DFT results

trigonal AuSnNb$_{2}$S$_{4}$ (P$\bar{3}$m1) by DFT-r2SCAN -> DOS at E$_{F}$ with SOC 0.19 per eV per atom
Ta4SiC2 (Cmcm) by DFT-r2SCAN -> Re(ε) at 633 nm 3.1, imaginary part of the relative permittivity at 633 nm 26
NiMn3Cr8S16 (R3m) by DFT-r2SCAN -> energy above hull (E$_{hull}$) 4 meV atom⁻¹, cohesive energy 4.25 eV/atom, calculated density 3.77 g/cm^3
cubic Fr$_{2}$KGdI$_{6}$ (Fm$\bar{3}$m) by r2SCAN+rVV10 -> average Bader volume of Fr 52.3 Å^3, average Bader volume of K 19.9 Å^3, average Bader volume of Gd 17.8 Å^3, average Bader volume of I 57.8 Å^3
tetragonal CeGdO$_{2}$Br$_{2}$ (P4mm) by r2SCAN+rVV10 -> ΔE$_{f}$ -3.2 eV/atom
orthorhombic Sr$_{2}$Bi$_{3}$ (Immm) by r2SCAN+rVV10 -> plasma frequency 4.44 eV, root-mean-square Fermi velocity 7.61 ×10⁵ m/s, resistivity–mean free path product (ρλ) 21.8 ×10⁻¹⁶ Ω m², ω$_{p}$,min 1.21 eV, highest plasma frequency ω$_{p}$ in any direction 6.85 eV, best-axis ρλ 9.98 ×10⁻¹⁶ Ω m²
CaRh5P2 (Immm) by DFT-r2SCAN -> interband contribution to ε$_{2}$ at 0.5 eV 56, interband contribution to ε$_{2}$ at 0.75 eV 45, interband contribution to ε$_{2}$ at 1 eV 44, interband contribution to ε$_{2}$ at 1.25 eV 37, interband contribution to ε$_{2}$ at 1.5 eV 30, interband contribution to ε$_{2}$ at 2 eV 20
monoclinic Ba$_{2}$Ag$_{2}$S$_{3}$ (C2/m) by r2SCAN+rVV10 -> Ag 4d orbital occupancy per atom 9.9, centroid of the occupied Ag 4d PDOS (E$_{VBM}$ = 0) -3.58 eV, Ba 5p orbital occupancy per atom 6.0, centroid of the occupied Ba 5p PDOS (E$_{VBM}$ = 0) -12.69 eV, S 3p orbital occupancy per atom 5.3, centroid of the occupied S 3p PDOS (E$_{VBM}$ = 0) -2.19 eV
rhombohedral LaMnPt$_{2}$ (R$\bar{3}$m) by DFT-r2SCAN -> largest local spin moment inside an integration sphere 4.01 μB
YIrP (I41md) by DFT-r2SCAN -> elastic tensor component C$_{11}$ 200 GPa, elastic tensor component C$_{12}$ 108 GPa, elastic tensor component C$_{13}$ 142 GPa, elastic tensor component C$_{33}$ 260 GPa, elastic tensor component C$_{44}$ 52.0 GPa, elastic tensor component C$_{66}$ 63.4 GPa
cubic YAg$_{5}$ (F$\bar{4}$3m) by DFT-r2SCAN -> interband contribution to ε$_{2}$ at 3 eV 7.0, interband contribution to ε$_{2}$ at 5 eV 4.0
monoclinic Fe$_{3}$OF$_{5}$ (Pm) by r2SCAN+U -> average electron effective mass 38.00 m_0
xenotime YbPO$_{4}$ by DFT-r2SCAN -> average Bader volume of Yb 11.5 Å^3, average Bader volume of P 2.7 Å^3, average Bader volume of O 13.8 Å^3
monoclinic Ba$_{3}$U$_{2}$PuO$_{9}$ (Cm) by DFT-HSE06 -> calculated direct gap E$_{g}$^dir 2.07 eV
monoclinic BaCaCrF$_{7}$ (P2/c) by r2SCAN+U -> μ_Cr 2.36 μB
orthorhombic YIn$_{2}$Sn$_{2}$ (Cmcm) by DFT-r2SCAN -> hyperbolic window width 0.00 eV, average imaginary part of the interband relative permittivity (800–2500 nm) 60
hexagonal SmAgPb (P6$_{3}$mc) by DFT-r2SCAN -> ΔE$_{f}$ -0.6 eV/atom
monoclinic CsAu(NH$_{3}$) (C2/c) by DFT-r2SCAN -> ratio of bulk to shear moduli (K/G) 2.43, longitudinal wave velocity 2.05 km/s, transverse elastic wave velocity v$_{t}$ 1.06 km/s, average sound velocity 1.18 km/s, θ$_{D}$ 134 K, minimum phonon thermal conductivity 0.34 W m-1 K-1
monoclinic CaAg$_{2}$SnF$_{8}$ (P2/m) by DFT-r2SCAN -> ratio of bulk to shear moduli (K/G) 2.21, longitudinal wave velocity 3.34 km/s, transverse elastic wave velocity v$_{t}$ 1.77 km/s, average sound velocity 1.98 km/s, θ$_{D}$ 242 K, minimum phonon thermal conductivity 0.65 W m-1 K-1
monoclinic Y$_{3}$Cu$_{3}$Al (C2/m) by DFT-r2SCAN -> EFG tensor eigenvalue V$_{zz}$ for Al 1.50 ×10²¹ V/m², EFG asymmetry (Al) 0.98, magnitude of e²qQ/h at the Al site 5.32 MHz, highest Al NQR frequency 1.41 MHz
BaYbPBr (R3m) by r2SCAN+rVV10 -> L* value 53, color coordinate a* 1, yellowness (b*) -2, colour coordinate C* (CIELAB) 3
trigonal MgSnTeO$_{6}$ (P321) by DFT-r2SCAN -> dE_g/dP 47.2 meV/GPa, calculated volume deformation potential of the band gap a$_{V}$ -6.91 eV, calculated rate of change of the minimum vertical gap with the natural logarithm of volume -6.86 eV, bulk modulus (K) 146 GPa
cubic La$_{5}$Ru$_{3}$Al$_{2}$ (I2$_{1}$3) by DFT-r2SCAN -> Re(ε) at 633 nm 6.9, imaginary part of the relative permittivity at 633 nm 27
orthorhombic NaAlB$_{14}$ (Imma) by DFT-r2SCAN -> nearest-neighbour B–B distance 1.75 Å, nearest-neighbour bond length d(Al–B) 2.08 Å, nearest-neighbour bond length d(Na–B) 2.51 Å